formula & symmetry & case & method & ⟨δ⟩ relative to NpAl$_{2}$ [mm/s] \\
\hline
Rb$_{3}$Np$_{3}$SnSe$_{8}$ & P2/m, #10 & 237Np Mössbauer spectroscopy & r²SCAN+rVV10 & 14 \\
K$_{4}$Np$_{3}$MoO$_{12}$ & C2/m, #12 & 237Np Mössbauer spectroscopy & r2SCAN meta-GGA & -51 \\
Cs4Np3O10 & I4/mmm & 237Np Mössbauer spectrum & r2SCAN meta-GGA & -39 \\
NpIrSn & Amm2, #38 & 237Np Mössbauer spectroscopy & r2SCAN meta-GGA & 2 \\
KNp$_{2}$S$_{4}$ & P2/m, #10 & 237Np Mössbauer spectroscopy & r²SCAN+rVV10 & 8 \\
K2LiNp3S8 & P1 & 237Np Mössbauer spectrum & r²SCAN+rVV10 & -9 \\
NpI$_{2}$Cl$_{5}$ & P-1, #2 & 237Np Mössbauer spectroscopy & r²SCAN+rVV10 & -5 \\
Np3S5 & Pnma & 237Np Mössbauer spectrum & r2SCAN meta-GGA & 18 \\